WHfO4 in I41md, lattice fixed to that of IrWO4 by mBEEF => average DOS within approximately ±0.4 eV of the Fermi level 0.345 states/eV per atom
Re2SSeTe2 in P3m1 by r²SCAN+SOC => average DOS within approximately ±0.4 eV of the Fermi level 0.770 states/eV per atom